DFT results

1. Ge in place of Zr at the 180° domain wall on (010) in polar orthorhombic (Pca21) ZrO2, with the tetragonal pattern kept and the polar layers in register, charge 0, defect at (0, 0, 0) of the non-polar parent's cell, one defect per 54 Å² of wall: LDA on r²SCAN+rVV10 geometries (remark: not checked against measurements; the wall slides freely from some places) binding energy to the wall (positive if they attract) 0.639 eV
2. Pt (Fm3̄m, cubic), shear plane (001), shear direction [110], remaining stresses zero: RPBE (remark: sensitive to the electronic smearing; past the first instability in r2SCAN) true shear stress (at 21% shear strain) 3.87 GPa
3. R-stacked bilayer WSe₂ halfway between the AbA BcB and AbA CaC stackings, registry given bottom first, anions in caps, symmetric dual-gate FET doping, electronic T = 300 K, frozen ions: DFT (LDA) (remark: not checked against measurements) electronic free energy relative to AbA BcB stacking with 3×10¹³ holes per cm² 20.20 meV per unit cell, electronic free energy relative to AbA BcB stacking with 1×10¹³ holes per cm² 19.25 meV per unit cell, electronic free energy relative to AbA BcB stacking with 0.3×10¹³ holes per cm² 18.81 meV per unit cell, electronic free energy relative to AbA BcB stacking with no carriers 18.61 meV per unit cell, electronic free energy relative to AbA BcB stacking with 0.3×10¹³ electrons per cm² 18.61 meV per unit cell, electronic free energy relative to AbA BcB stacking with 1×10¹³ electrons per cm² 18.60 meV per unit cell
4. amorphous InGaZnO₄ with 6.9 OH/nm², reaction BuSH → SBu* + H* (by S-H scission; BuSH = butanethiol), in-plane cell area 1.16 nm², pressure of the gas 10 Pa: transition-state theory on HSE06-D3(BJ)//r²SCAN+rVV10 (remark: r2SCAN+rVV10 missed its lab check on sticking probabilities; a lower path may exist; one patch of a glass that a learned potential made; the product can fall back, so it assumes a further step that takes 1 s; the slab has a lower form; with estimated vibrations) log10 of the net rate per site in s⁻¹, ignoring competing reactions (150 °C) 3.4, log10 of the net rate per site in s⁻¹, ignoring competing reactions (250 °C) 2.5, log10 of the net rate per site in s⁻¹, ignoring competing reactions (350 °C) 0.5, log10 of the net rate per site in s⁻¹, ignoring competing reactions (450 °C) -1.5